r²SCAN gives the oxygen vacancy with adjacent nitrogen substitution (2 N for 2 O) close to the interface of amorphous SiO₂ on amorphous InGaZnO₄ (model 2) (6.6 angstroms inside the InGaZnO₄ (amorphous) from interface 1) (remark: one site in one model; shallow levels aren't counted; involves a charge at which two N have bonded as N2 or its anion; includes a wider rearrangement of the stack) a stable charge q between the valence and conduction band edges of a-InGaZnO₄ of 6 e.
HSE predicts that C on O's site near the interface of amorphous Al2O3 on amorphous InGaZnO4 (6.9 Å into the amorphous InGaZnO4 from interface 1) (remark: one site in one model; shallow levels aren't counted; includes a wider rearrangement of the stack) has a stable charge q between the valence and conduction band edges of a-InGaZnO₄ of 6 e.